DFT results

formula; space group; system; method; remark; result
perovskite SrHfO3 with 1 Ta for Hf and 1 N for O in 8 formula units; -; lowest arrangement found, stress-free, space group P1, pseudocubic axes a ≤ b ≤ c, single domain at 0 K and fixed strain; GGA-PBEsol; "the same calculation in r2SCAN+rVV10 missed its lab check; the cell is polar, so this may be a frozen ferroelectric's response"; "mean static permittivity 33.6; static permittivity along a 34.8; static permittivity along b 32.9; static permittivity along c 33.1"
gas-phase reaction SiBr3I → SiBr3 + I; -; -; r2SCAN-D4//PBE0-D3(BJ); -; reaction enthalpy at 298 K 268.7 kJ/mol
gas-phase reaction SnMe3(SH) → SnMe3 + SH; -; -; a collision-limit estimate on ωB97M-V//PBE0-D3(BJ); not checked against measurements; "log10 of an upper bound on the high-pressure rate constant in s⁻¹ (200 °C) -18.6; log10 of an upper bound on the high-pressure rate constant in s⁻¹ (300 °C) -12.4; log10 of an upper bound on the high-pressure rate constant in s⁻¹ (400 °C) -8.0"
Pca2₁ HfO₂ with Si on 12.5% of cation sites, the dopants filling neighbouring cation planes one after another along a; -; Hf₂₈Si₄O₆₄ supercell, zero stress; r2SCAN+rVV10; not checked against measurements; calculated band gap (counting any defect levels) 4.5 eV
tetragonal P42/nmc ZrO₂ with Mg substituting 6.25% of the cation sites and charge-compensating vacancies on 3.12% of the O sites; -; on a (111) polar-phase template at +2% epitaxial strain, in its own energetically favored orientation, one Zr₃₀Mg₂O₆₂ quasirandom configuration; GGA-PBEsol; "the same calculation in r2SCAN+rVV10 missed its lab check; the tetragonal cell is distorted, and is tetragonal only on average"; "mean static permittivity (at fixed strain) 32.0; static permittivity normal to the film (at fixed strain, with its fourfold axis at about 55° to the film's normal) 26.5; lowest principal static permittivity (at fixed strain) 22.4; middle principal static permittivity (at fixed strain) 33.0; highest principal static permittivity (at fixed strain) 40.5"
titanium disilicide (TiSi₂); Cmcm, orthorhombic; Ti on the Si site (TiSi), Si 4c site with nearest-neighbor Si at 2.38 Å; r2SCAN + defect scattering theory; not checked against measurements; "residual resistivity in the dilute limit (averaged over directions) 38.6 μΩ cm per at.%; residual resistivity in the dilute limit (along a) 26.5 μΩ cm per at.%; residual resistivity in the dilute limit (along b) 67.1 μΩ cm per at.%; residual resistivity in the dilute limit (along c) 22.3 μΩ cm per at.%"
O at an interstitial site in low-density amorphous InGaZnO₄, ρ = 4.75 g cm⁻³; -; charge -1, with O bonded to Ga at 1.86 Å, Zn at 1.93 Å, In at 2.12 Å, In at 2.35 Å; r2SCAN meta-GGA; a learned potential made the glass; Bader charge of that O -1.31 e
α-cristobalite SiO2(101) with 4.9 NH2 per nm²; -; "band of the N-H stretch of NH2 bonded to Hf and Si (the lower in wavenumber of 2 such; one mode per cell) at the reacting site after the step N-H* + HfCl4 → N-HfCl3* + HCl, 1.6 nm² cell"; r2SCAN+rVV10; "not checked against measurements; one of several forms of this termination; the product may have lower forms"; infrared intensity (per cell, field normal to the surface) 0.0 km/mol
Si(100)(2×1)-H (one H atop each dimer atom) with 3.4 F per nm² substituted for H; -; surface unit cell of 1.18 nm²; r2SCAN+rVV10; -; number of broken back bonds in the cell 0.0
the reaction AlCpCl* → AlCl* + (Cp)* on Al-terminated Al3Ti(110); -; -; harmonic transition-state theory on r2SCAN+rVV10//rev-vdW-DF2; the same calculation in rev-vdW-DF2 missed its lab check on barriers; "log10 of the forward rate constant in s⁻¹ (200 °C) 6.5; log10 of the forward rate constant in s⁻¹ (300 °C) 7.6; log10 of the forward rate constant in s⁻¹ (400 °C) 8.4; log10 of the backward rate constant in s⁻¹ (300 °C, per site at unit coverages) 10.6"
Cl-covered Ge(001)-2×1; -; reaction H(g) + Cl* → HCl(g) (abstraction by a radical) at a surface Ge atom, 2.56 nm² cell; RPBE//r2SCAN+rVV10; not checked against measurements; "adsorption energy before reaction (negative if bound) 0.08 eV; reaction energy (from the separated reactants to the separated products) -1.28 eV; reaction energy (from the separated reactants to the adsorbed products, before desorption) -1.27 eV; desorption energy of the gaseous product -0.01 eV"
nitrogen incorporated in place of oxygen in an amorphous In-Ga-O network (In-to-Ga ratio of 3 to 1); -; first shell of the O site before the defect is introduced: Ga at 1.91 Å, In at 2.20, 2.21 and 2.33 Å; r2SCAN meta-GGA; "a learned potential made the glass; not checked against measurements, and a related check on crystals missed; one site in one model"; transition level above valence band (+1/-1) 0.71 eV
gas-phase dissociation TaCl2(OEt) → TaCl2 + OEt; -; -; ωB97M-V//ωB97X-D3(BJ); "not checked against measurements; spin-contaminated; a ground state's spin is unsure; a structure keeps a stray imaginary mode"; bond dissociation energy at 0 K 5.15 eV
polar orthorhombic Hf₀.₅Zr₀.₅O₂ (space group 29) with cation-site Bi at 18.8% and compensating O vacancies on 4.69% of the O sublattice; -; stress-free, Hf₁₃Zr₁₃Bi₆O₆₁ SQS supercell, one configuration; r2SCAN+rVV10; -; "volume per cation site 35.02 Å³; mean polar displacement of the anions from their fluorite sites 0.284 Å"
Ti-terminated C49 TiSi2(010) / 7 atomic planes of N-terminated rock-salt TiN(111) / Ti-terminated C49 TiSi2(010) junction; -; bottom-up, matched 3:5:3 in-plane cells, ≤ 2.2% lattice strain, aligned close-packed directions; r2SCAN + Landauer transport; "this method missed its lab check on sharp joins of pure metals; an idealized interface; may not be converged; a lower structure may exist"; "specific resistance 11.6 fΩ m²; mean electron reflection probability 71.8 %; Landauer conductance per area 0.06180 ×10¹⁵ S/m²"
amorphous HfO₂ with 6.7 OH/nm²; -; "tetrakis(dimethylamido)hafnium adsorbed on a full inhibitor layer of benzenethiol (bound by PhSH + OH* → C6H5S* + H2O; 4.2 per nm²), 1.19 nm² surface unit cell"; transition-state theory on HSE06-D3(BJ)//r2SCAN+rVV10; "not checked against measurements; one patch of a glass that a learned potential made; with estimated vibrations"; "Arrhenius activation energy of molecular desorption (250 °C) 0.71 eV; log10 of the rate constant of molecular desorption in s⁻¹ (150 °C) 10.6; log10 of the rate constant of molecular desorption in s⁻¹ (250 °C) 12.2"